DFT results

Calculations on SrCa<sub>2</sub>LiN [P4/mmm, No. 123] (on the lattice of SrCa2AgN) with r2SCAN yield a phonon-limited basal-plane resistivity at room temperature of 21.49 uOhm cm, a phonon-limited resistivity along the c axis at room temperature of 18.85 uOhm cm, an e-ph coupling constant of 0.217 and an electronic mean free path ℓ at room temperature of 8.780 nm.
Calculations on CaZnAsH [R-3m, No. 166] with LDA yield a m<sub>h</sub>* (harmonic average over directions) of 0.240 mₑ.
With HSE06, we obtain for Ba<sub>2</sub>PI [R3m, No. 160] a computed minimum direct band gap of 2.150 eV.
Calculations on In<sub>3</sub>PAsSb [Cm, No. 8] with PET-OMAD-S (machine-learned potential) yield a Voigt–Reuss–Hill shear modulus of 24.10 GPa, a Young's modulus E in the Hill approximation of 62.67 GPa, a ν<sub>H</sub> of 0.300, an empirical-model Hv of 3.640 GPa, a longitudinal acoustic velocity (polycrystalline average) of 3.941 km/s and a transverse acoustic velocity v<sub>T</sub> in polycrystalline form of 2.106 km/s.
With PBEsol, we obtain for YCdCu [I4mm, No. 107] a mean atomic volume of 20.0 Å³/atom.
Calculations on Cs<sub>2</sub>InP [Amm2, No. 38] with PET-MAD-S 1.6 (machine-learned potential) yield a B<sub>0</sub> of 18 GPa.
Calculations on Cs<sub>4</sub>AuHCl<sub>2</sub> [P2/m, No. 10] (+0.5% uniaxial strain along [010]) with PBEsol yield a lowest optical-branch frequency at the BZ center (negative for an imaginary mode) of 24.16 cm⁻¹.
With PET-OMAD-S (machine-learned potential), we obtain for Ca<sub>2</sub>PI [R3m, No. 160] a Voigt–Reuss–Hill shear modulus of 13.38 GPa, a Young's modulus E in the Hill approximation of 35.36 GPa, a c<sub>11</sub> of 67.95 GPa, a c<sub>12</sub> of 19.93 GPa, a c<sub>13</sub> of 15.84 GPa and a c<sub>33</sub> of 59.76 GPa.
With PBEsol, we obtain for HfMoCN [P-6, No. 174] a density of states N(E) averaged over approximately E<sub>F</sub> ± 0.4 eV of 0.448 states/eV per atom, a Voigt–Reuss–Hill shear modulus of 113.3 GPa, a Young's modulus E in the Hill approximation of 297.0 GPa, a c<sub>11</sub> of 385.3 GPa, a c<sub>12</sub> of 213.8 GPa and a c<sub>13</sub> of 152.4 GPa.
With PET-OMAD-S (machine-learned potential), we obtain for CaMgAl<sub>4</sub> [F-43m, No. 216] a mean atomic volume of 19.8 Å³/atom.
Calculations on SrGe<sub>2</sub>Br<sub>6</sub> [C2/m, No. 12] with rVV10 yield a mean atomic volume of 32.2 Å³/atom.
Calculations on Ta<sub>2</sub>VMo [Fm-3m, No. 225] with BEEF-vdW (remark: without LO-TO splitting) yield a highest-frequency Γ mode without LO–TO splitting of 240 cm⁻¹.
With LDA, we obtain for In3AlN3P [P3m1] a formation energy per atom of -0.45 eV atom⁻¹.
Calculations on SrIrCuZn [R3m, No. 160] with r2SCAN+SOC yield a formation energy per atom of -0.24 eV atom⁻¹.
Calculations on Ga<sub>3</sub>Al<sub>4</sub>Sb<sub>7</sub> [I-4m2, No. 119] with HSE06 yield a computed band gap E<sub>g</sub> of 1.37 eV.
With LDA, we obtain for InB4N5 [I-4m2] a computed minimum direct band gap of 1.541 eV.